Simulation summary

| formula | space group | system | theory | remark | result |
|---|---|---|---|---|---|
| monoclinic HfO2 | P2_1/c | Li at an interstitial site next to Ba on the Hf site | HSE06 hybrid DFT | the host may rearrange around Ba_Hf–Li_i(+1); shallow levels aren't counted | highest stable charge state q_max 1 e |
| diamond cubic Si | Fd-3m | Ga on Si's site next to interstitial Mn | HSE06 hybrid DFT | shallow levels aren't counted | highest stable charge state q_max 1 e; lowest charge at which the defect is stable 0 e |
| aluminum nitride (AlN) | - | Si on the Al site next to Mg on the Al site | HSE06 hybrid DFT | shallow levels aren't counted | highest stable charge state q_max 1 e; lowest charge at which the defect is stable 0 e |
| β-Si3N4 | P63/m | Hf on Si's site next to Mg on Si's site | HSE06 hybrid DFT | the host may rearrange around Hf_Si–Mg_Si(+1); shallow levels aren't counted | highest stable charge state q_max 1 e |
| β-Ga2O3 | - | Si on the Ga site next to Fe on the Ga site | HSE06 hybrid DFT | shallow levels aren't counted | highest stable charge state q_max 2 e; lowest charge at which the defect is stable 0 e |
| gallium arsenide (GaAs) | - | Ga vacancy next to S on the As site | HSE06 hybrid DFT | shallow levels aren't counted | highest stable charge state q_max 0 e; lowest charge at which the defect is stable -2 e |
| wurtzite GaN | P63mc | C on N's site next to Sn on Ga's site | HSE06 hybrid DFT | shallow levels aren't counted | highest stable charge state q_max 1 e; lowest charge at which the defect is stable 0 e |
| 3C-SiC | F-43m | B on C's site next to interstitial H | HSE06 hybrid DFT | shallow levels aren't counted | highest stable charge state q_max 1 e; lowest charge at which the defect is stable 0 e |